Calculated properties

Within DFT-HSE06, interstitial oxygen near the interface between amorphous HfO$_{2}$ and the underlying amorphous InGaZn$_{4}$O$_{7}$ (depth of 4.0 Å in amorphous InGaZn$_{4}$O$_{7}$ from interface 2, 1 O neighbor(s) in charge state +2, 4 Zn neighbor(s) in charge state -2) (remark: one site in one model; a metastable level; the glass itself may hold the carrier; this method missed its lab check; includes rebonding) is found to have a ΔQ (0/-1) of 8.9 amu^½ Å.

N on O's site next to interstitial H in beta-Ga2O3 in C2/m (on the O site with 3 Ga neighbours at a mean 1.87 Å, net spin 1 μB at charge +1 and 0 μB at charge 0, in a metastable form at charge 0) was studied in DFT-r2SCAN (remark: one charge is never the lowest (negative U)), where its ΔQ (+1/0) equals 1.94 amu^½ Å and its largest shift in atomic position between the relaxed +1 and 0 charge states equals 0.20 Å.

Within DD-r2SCAN, Cu on B's site in c-BN (net spin 2 μB at charge 0 and 1 μB at charge -1, in a metastable form at charge 0) is found to have a ΔQ (0/-1) of 0.77 amu^½ Å and a largest shift in atomic position between the relaxed 0 and -1 charge states of 0.07 Å.

Within DFT-r2SCAN, the $\mathrm{Mn_{Mg}}$ defect in rock-salt magnesia (spin magnetic moments of 4 and 5 μB in charge states +1 and 0, respectively) is found to have a ΔQ (+1/0) of 1.57 amu^½ Å and a largest shift in atomic position between the relaxed +1 and 0 charge states of 0.17 Å.

Within DFT-r2SCAN, the $\mathrm{B_{C}}$ defect in 3C-carborundum in F$\bar{4}$3m, No. 216 (spin magnetic moments of 1 and 0 μB in charge states 0 and -1, respectively) is found to have a ΔQ (0/-1) of 0.71 amu^½ Å and a largest shift in atomic position between the relaxed 0 and -1 charge states of 0.06 Å.

Within HISS, the $\mathrm{C_{O}}$–$\mathrm{Si_{Hf}}$ complex in m-hafnium dioxide (O sublattice position coordinated by 4 Hf atoms, mean separation 2.20 Å, total spin magnetization 0 μB (charge state 0), 1 μB (charge state -1)) (remark: it has rearranged away from the named sites; one charge is never the lowest (negative U)) is found to have a ΔQ (0/-1) of 4.52 amu^½ Å and a largest shift in atomic position between the relaxed 0 and -1 charge states of 0.69 Å.

Within DFT-HSE06, near-interface V_N, Si$_{3}$N$_{4}$ on the polar faces of Al$_{0.25}$Ga$_{0.75}$N (d = 5.5 Å into a-Si$_{3}$N$_{4}$ from the metal-polar (0001) Al$_{0.25}$Ga$_{0.75}$N interface (#1), 3 Si nearest neighbours) (remark: one site in one model; the defect moves or rebonds away from this site; this method missed its lab check; includes rebonding) is found to have a ΔQ (+1/-1) of 9.1 amu^½ Å.

Within DFT-r2SCAN, Zr-site vanadium in baddeleyite (zirconium oxide) (spin magnetic moments of 2 and 3 μB in charge states -1 and -2, respectively) is found to have a ΔQ (-1/-2) of 2.17 amu^½ Å and a largest shift in atomic position between the relaxed -1 and -2 charge states of 0.23 Å.